Cs$_6$La$_2$I$_7$Br$_5$ (space group P1); r2SCAN+rVV10; volume 44.3 Å³/atom
PaTiAsH (space group P4/nmm); DFT-r2SCAN; volume 16.0 Å³/atom
defect chalcopyrite ZnGa$_2$S$_4$; r2SCANh; magnetic moment 0.00 μB/atom
Cs$_2$RbTe$_2$ (space group C2/m); r2SCAN+rVV10; formation energy -1.12 eV/atom
BeBO$_2$F (space group Cc); DFT-PBE; volume 8.9 Å³/atom
Tl$_2$CuMnCl$_6$ (space group Pbam); r2SCAN+rVV10; spin polarisation of a current along its best direction 0.0 %; largest altermagnetic splitting 0.00 eV; mean altermagnetic splitting 0.000 eV; lead of the best altermagnetic order over the best other -29.9 meV per magnetic atom
Li3WO3F3 (space group I-4m2); r2SCAN+rVV10; formation energy -2.77 eV/atom
Eu$_2$SiSe$_4$ (space group P2$_1$); the free ion's multiplets; free f ion's effective moment at 300 K 7.9 μB
LuSc(BO$_3$)$_2$ (space group P$\bar{3}$1c); DFT-PBE; formation energy -3.02 eV/atom
Mo6ReMn (space group I4/mmm); DFT-r2SCAN; lead of parallel spins over the best other order 118 meV per magnetic atom
Sr$_2$BN$_2$Cl (space group R$\bar{3}$m); DFT-PBE; density 3.27 g/cm³; energy above competing phases -50 meV/atom; cohesive energy 5.07 eV/atom [experiment: Sr2BN2Cl (orthorhombic): density = 3.501 g/cm³ (X-ray density)]
Cu3OCl4 (space group P2/c); rev-vdW-DF2; density 3.19 g/cm³
Bi$_2$InO$_3$I$_3$ (space group Pmmn); DFT-HSE06; calculated band gap 2.00 eV
LiV$_4$O$_8$ (space group Pm); r2SCAN+U; formation energy -2.45 eV/atom
ilmenite-type TiSnO$_3$; r2SCAN+rVV10; density 4.69 g/cm³; energy above competing phases 27 meV/atom; cohesive energy 5.97 eV/atom
EuCo$_2$Ni$_2$B$_4$ (space group P$\bar{4}$); DFT-PBE; magnetic moment 0.01 μB/atom